{"compound": "Ba3ZnTa2O9", "space_group": "P-3m1", "method": "r2SCAN", "self-trapping energy EST of a hole [eV]": 0.55, "depth of the hole polaron level [eV]": 1.84}
{"compound": "B2 ScRh", "space_group": "Pm-3m", "system": "(221) surface", "method": "r2SCAN", "surface energy per unit area [J m⁻²]": 2.0}